First-principles data

- PbSn2HgSe4 in Imma, Imma order with 62% unlike pairs: DFT-r2SCAN energy relative to the P2/m order -0.166 meV/atom